Calculated properties

harmonic transition-state theory on r²SCAN+rVV10//rev-vdW-DF2 predicts that the surface step Rh(CH3C(O)CHC(CH2)O)(CO)2* → Rh(CO)2* + CH3C(O)CHC(CH2)O* on the Rh(111) surface (remark: the same calculation in rev-vdW-DF2 missed its lab check on barriers; a ligand is bound by another atom than usual; DFT didn't follow the whole path; the slab's lower magnetic state isn't used) has a log10 of the reverse rate constant in s⁻¹ at 300 °C, per site at unit coverages of 6.6.
harmonic transition-state theory on rev-vdW-DF2 predicts that the reaction IrO(Cp)* → IrO* + (Cp)* on Ir(100) (remark: this method missed its lab check on barriers) has a log10 of the reverse rate constant in s⁻¹ at 300 °C, per site at unit coverages of -1.4.
harmonic transition-state theory on r²SCAN+rVV10//rev-vdW-DF2 predicts that the reaction NbCp2* + H* → Nb(Cp)* + CpH* on Si-terminated NbSi2(10-12) (remark: the same calculation in rev-vdW-DF2 missed its lab check on barriers; a lower path, on which other bonds change too, may exist; the barrier may be far too high, as the path may not begin at the reactant's lowest pose; the path's real top is probably higher; only an estimate, as no saddle converged) has a log10 of the reverse rate constant in s⁻¹ at 300 °C, per site at unit coverages of -11.2.
harmonic transition-state theory on RPBE//rev-vdW-DF2 predicts that the elementary step I2* → 2I* on the W(110) surface (remark: no saddle, as the path falls straight to the products; a reactant or product has no intact minimum) has a log10 of the reverse rate constant in s⁻¹ at 300 °C, per site at unit coverages of -7.9.
harmonic transition-state theory on RPBE//rev-vdW-DF2 gives the elementary step CO2* → CO* + O* on CO-precovered Ru(10-15) (8.9 CO/nm²) (A = 1.35 nm²) (remark: the layer rearranges into a higher form than its reference, and a lower one may exist; the search may have missed a lower arrangement of the layer) a log10 of the reverse rate constant in s⁻¹ at 300 °C, per site at unit coverages of 4.8.
harmonic transition-state theory on r²SCAN+rVV10//rev-vdW-DF2 gives the reaction SiI3* → SiI2* + I* on Co/Si-terminated CoSi2(110) (remark: the same calculation in rev-vdW-DF2 missed its lab check on barriers; an adsorbate has partly split; no saddle, as the path falls straight to the products) a log10 of the reverse rate constant in s⁻¹ at 300 °C, per site at unit coverages of 8.8.
harmonic transition-state theory on RPBE//rev-vdW-DF2 gives the bond-breaking step CH3CH2OH* → CH3CH2O* + hydrogen adatom on molybdenum (110) with a preadsorbed CH2CHCH2 density of 2.7 nm⁻² (A = 1.12 nm²) a log10 of the reverse rate constant in s⁻¹ at 300 °C, per site at unit coverages of -0.3.
harmonic transition-state theory on RPBE//rev-vdW-DF2 predicts that the surface step AlH(CH3)2Cl* → AlH(CH3)Cl* + CH3* on aluminum/copper-terminated θ-CuAl2(101) (remark: the barrier may be far too high, as the path may not begin at the reactant's lowest pose) has a log10 of the reverse rate constant in s⁻¹ at 300 °C, per site at unit coverages of 4.5.
harmonic transition-state theory on rev-vdW-DF2 predicts that the reaction SiH2I2* → SiHI2* + H* on Ni/Si-terminated NiSi(111) precovered with 1.9 Me-amd per nm² (1.54 nm² cell, Me-amd: N,N'-dimethylacetamidinate) (remark: this method missed its lab check on clean surfaces' barriers; the layer rearranges into a higher form than its reference, and a lower one may exist; the search may have missed a lower arrangement of the layer; getting through the layer probably has a higher barrier; only an estimate, as no saddle converged) has a log10 of the reverse rate constant in s⁻¹ at 300 °C, per site at unit coverages of 0.5 and a base-10 logarithm of the reaction probability per incident gas molecule at 300 °C, if not blocked by the layer of -0.2.
harmonic transition-state theory on r²SCAN+rVV10//rev-vdW-DF2 gives the reaction SiH4* → SiH3* + H* on Si-terminated Mo3Si(110) precovered with 17.7 F per nm² (1.35 nm² cell) (remark: the same calculation in rev-vdW-DF2 missed its lab check on clean surfaces' barriers; the surface itself rearranges; the layer rearranges into a higher form than its reference, and a lower one may exist; the barrier may be too high, as the path starts above the reactants' lowest state) a log10 of the reverse rate constant in s⁻¹ at 300 °C, per site at unit coverages of 7.7.
harmonic transition-state theory on optB88-vdW//rev-vdW-DF2 gives the reaction cyclo[CCHCHCHCHCH]* → cyclo[CCCHCHCHCH]* + H* on Ru/Si-terminated CsCl-type RuSi(110) precovered with 12.3 Si per nm² (A = 0.97 nm²) (remark: the same calculation in rev-vdW-DF2 missed its lab check on clean surfaces' barriers; the barrier may be too high, as the path starts above the reactants' lowest state; the surface itself rearranges) a log10 of the reverse rate constant in s⁻¹ at 300 °C, per site at unit coverages of 1.6.
harmonic transition-state theory on RPBE//rev-vdW-DF2 predicts that the reaction Si3H8* → SiH3SiHSiH3* + H* on Si-terminated tetragonal MoSi2(112) precovered with 2.4 (CH3)3CN per nm² (1.65 nm² cell) (remark: the layer rearranges into a higher form than its reference, and a lower one may exist; the barrier may be too low, as DFT didn't follow the whole path) has a log10 of the reverse rate constant in s⁻¹ at 300 °C, per site at unit coverages of 3.2.
harmonic transition-state theory on optB88-vdW//rev-vdW-DF2 gives the decomposition of adsorbed Ni(cyclo[CCHCHCHCH])(CH2CHCH2) to adsorbed Ni(CH2CHCH2) and adsorbed cyclo[CCHCHCHCH] on the aluminum-terminated (100) surface of NiAl (remark: the same calculation in rev-vdW-DF2 missed its lab check on barriers; the saddle has no imaginary mode on a rigid slab; close to its periodic image, so may depend on the cell's size) a log10 of the reverse rate constant in s⁻¹ at 300 °C, per site at unit coverages of 4.6.
harmonic transition-state theory on rev-vdW-DF2 predicts that the elementary step AlH(CH3)2* → AlH(CH3)* + CH3* on IrAl(110) (Al/Ir termination) precovered with 7.8 CH3 per nm² (A = 1.02 nm²) (remark: this method missed its lab check on clean surfaces' barriers; the surface itself rearranges; the layer rearranges into a higher form than its reference, and a lower one may exist; the saddle has no imaginary mode on a rigid slab) has a log10 of the reverse rate constant in s⁻¹ at 300 °C, per site at unit coverages of 1.1.
harmonic transition-state theory on r²SCAN+rVV10//rev-vdW-DF2 gives the reaction Al(C2H5)2(EtCp)* → Al(C2H5)2* + (EtCp)* on Al/Ru-terminated RuAl(110) (remark: the same calculation in rev-vdW-DF2 missed its lab check on barriers; the slab's lower magnetic state isn't used) a log10 of the reverse rate constant in s⁻¹ at 300 °C, per site at unit coverages of 7.4 and a log₁₀ of the surface reaction probability per collision from the gas phase at 300 °C of 0.0.
harmonic transition-state theory on optB88-vdW//rev-vdW-DF2 predicts that the surface reaction SiH2I2_ad → SiH2I_ad + I_ad on Si-terminated NiSi2(111) in the presence of 8.7 coadsorbed Cl per nm² (A = 1.15 nm²) (remark: the same calculation in rev-vdW-DF2 missed its lab check on clean surfaces' barriers; the surface itself rearranges; the layer rearranges into a higher form than its reference, and a lower one may exist; an adsorbed state may be short-lived; the barrier may be too high, as the path starts above the reactants' lowest state) has a log10 of the reverse rate constant in s⁻¹ at 300 °C, per site at unit coverages of 3.1.
harmonic transition-state theory on optB88-vdW//rev-vdW-DF2 gives the reaction SiH2Cl2* → SiHCl2* + H* on Ni-terminated δ-Ni2Si(100) (axes b < a < c) precovered with 2.9 PF3 per nm² (A = 1.05 nm²) (remark: the same calculation in rev-vdW-DF2 missed its lab check on clean surfaces' barriers; the layer rearranges into a higher form than its reference, and a lower one may exist) a log10 of the reverse rate constant in s⁻¹ at 300 °C, per site at unit coverages of 10.2 and a base-10 logarithm of the reaction probability per incident gas molecule at 300 °C, if not blocked by the layer of 0.0.
harmonic transition-state theory on RPBE//rev-vdW-DF2 gives the elementary step SiHCl3* → SiHCl2* + Cl* on CoSi(100) (Co/Si termination, CO precoverage 3.4 nm⁻²) (A = 1.17 nm²) (remark: only an estimate, as no saddle converged) a log10 of the reverse rate constant in s⁻¹ at 300 °C, per site at unit coverages of 7.8 and a base-10 logarithm of the reaction probability per incident gas molecule at 300 °C, if not blocked by the layer of -4.9.
harmonic transition-state theory on r²SCAN+rVV10//rev-vdW-DF2 predicts that the reaction Ta(CH3)3(NH3)Cl2* → Ta(CH3)3(NH2)Cl2* + H* on N-terminated ε-TaN(10-11) (remark: the same calculation in rev-vdW-DF2 missed its lab check on barriers; a bond is so stretched that an adsorbate may be little more than its pieces; a pose with a barely broken bond is lower; the barrier may be far too high, as the path may not begin at the reactant's lowest pose; only an estimate, as no saddle converged; further bonds break past the saddle) has a log10 of the reverse rate constant in s⁻¹ at 300 °C, per site at unit coverages of -3.4.
harmonic transition-state theory on optB88-vdW//rev-vdW-DF2 predicts that hydrogen transfer to the surface (SiH3CH3* → SiH2CH3* + H*) on Si-terminated C54-TiSi2(111) with an initial Ti adatom density of 17.6 nm⁻² (A = 1.36 nm²) (remark: the same calculation in rev-vdW-DF2 missed its lab check on clean surfaces' barriers; the program warned about an electronic state; an adsorbed state may be short-lived) has a log10 of the reverse rate constant in s⁻¹ at 300 °C, per site at unit coverages of 6.1.